Calculated properties

MgZrRh [P4/nmm], Ag substituting for Mg, 1 in 18 / r²SCAN+SOC / average DOS within approximately ±0.4 eV of the Fermi level 0.594 states/eV per atom